Calculated properties

crystal; symmetry; system; theory; remark; result
disilicon dinitride oxide; Cmc21, no. 36; W_Si center, 1 of 24 replaced; HSE; doubtful: two programs disagree under PBEsol; highest spin magnetic moment among all atomic sites 0.887 μB
V3SiC; Pnma, no. 62; Vac_Si^{×} center, 40-atom host supercell; r²SCAN; -; "average outward displacement of the defect's nearest neighbors -0.015 Å; largest displacement magnitude among host-lattice atoms 0.100 Å"
Pd3CuZn2; P4/mmm, no. 123; V_Cu^{×} center, 24-atom supercell, referenced to the pure elements; MACE-MPA-0 (machine-learned potential); -; ΔEf 0.95 eV
TlHSnF6; P1, no. 1; V_Tl^{×} center, 36-atom host supercell; DD-RSH-CAM; doubtful; computed maximum gap around the Fermi energy 4.101 eV